DFT results

Compound  Symmetry  Case  Theory  Remark  Ionization potential [eV]
MgPbO2  P4mm  sheet, 1-layer-thick film  rev-vdW-DF2  doubtful  4.49